DFT results

formula, case, functional, remark, result
bare GaP(110), "etch step (*P)2(*PH)GaBr → the surface without it + GaBr(g) (GaBr leaving; once the site has reacted with 1 HBr), 1.25 nm² cell", r²SCAN+rVV10, a structure isn't fully relaxed; it's only for a move to another site; its electronic state is in doubt; the saddle may be that of another motion, Bader charge of the reacting Ga atom at the transition state 0.79 e
otherwise clean GaN(10-10) having one silicon atom in the nearest like top site not bonded to the site, "reaction H* + H* → H2(g) (recombinative desorption) at two bonded surface atoms (Ga-H and N-H), surface supercell of 1.32 nm²", r²SCAN+rVV10, -, Bader charge of the reacting Ga atom at the transition state 1.63 e; Bader charge of the reacting N atom at the transition state -1.60 e